1. (1 1 0) Ti2CoCu surface (P4mm), d_slab = 4.3 Å: PBEsol+DMFT largest persistent d-electron local moment in the paramagnet 0.308 μB, largest instantaneous d-shell moment m_inst 1.718 μB, m*/m_band 1.348
2. CoNi7 (Fm-3m): PBEsol+DMFT largest persistent d-electron local moment in the paramagnet 1.438 μB, largest instantaneous d-shell moment m_inst 1.817 μB